r²SCAN run on InGaZnO4 (amorphous, quench rate = 270 K/ps), Ga atom (bonded to 4 O; 3.98 Å from the defect) at interstitial H (charge -1; as H on metal; nearest metals Ga at 1.7 Å, Zn at 1.8 Å, Zn at 2.6 Å, In at 3.0 Å and Ga at 3.1 Å) (remark: such values missed their lab check; a learned potential made the glass; usually not the lowest form at this charge) finished: quadrupole interaction constant C_Q of the ⁷¹Ga nucleus = 34.5 MHz, electric-field-gradient (EFG) asymmetry η = 0.23